Computed values

Sc4InN5 in R-3m (+0.75% biaxial strain in the (10-10) plane) was studied in DFT (PBE), where its strain component in the direction normal to (10$\bar{1}$0) equals -0.374 %.
Within DFT (PBEsol), ZrTi$_2$MoN$_4$ in R3m, No. 160 (+2.4% isotropic strain within the (10$\bar{1}$0) plane) is found to have a strain component in the direction normal to (10$\bar{1}$0) of -2.105 %.